Computed values

We ran r2SCAN on PN₂H (phosphorus nitride imide) (P2₁2₁2₁) and found that its electron density of states mass is 1.1 m_e, its effective density of conduction states at 300 K is 3e+19 per cm³, its distance to the next conduction band is 0.02 eV, its hole mass is 1.4 m_e, its hole density of states mass is 1.5 m_e and its effective density of valence states at 300 K is 4.6e+19 per cm³. When Rh₃Pt₂Cu (C2/m) is calculated with r2SCAN, the nearest neighbours (Rh–Rh) is 2.66 Å and the nearest neighbours (Pt–Cu) is 2.67 Å. We ran r2SCAN on Zr₃WMn₈ (P1) and found that its energy of formation is -0.05 eV/atom. When Cs₂K₂TiO₄ (I4̄2m) is calculated with r2SCAN+rVV10, the electron density of states mass is 0.57 m_e, the effective density of conduction states at 300 K is 1.1e+19 per cm³, the distance to the next conduction band is 1.34 eV, the hole mass is 7.2 m_e, the hole density of states mass is 8.9 m_e and the effective density of valence states at 300 K is 6.7e+20 per cm³. We ran HSE06 on HfOsIrGa (F4̄3m) and found that its calculated least direct gap is 0.53 eV, its calculated band gap with spin-orbit coupling is 0.29 eV and its calculated least direct gap with spin-orbit coupling is 0.36 eV. We ran r2SCAN on KRu4O8 (I4/m) and found that its log moment slope with log volume is 0.63 and its hydrostatic bulk modulus is 141 GPa. We ran r2SCAN+U on CaFePoO₆ (P3̄1c) and found that its sizes of spin moments (with spin-orbit coupling, Fe) is 3.35 μB and its net spin moment (with spin-orbit coupling) is 4.00 μB per formula unit. We ran r2SCAN+U on Ra₃VO₅ (I4/mcm) and found that its mean electron mass is 6.10 m_e.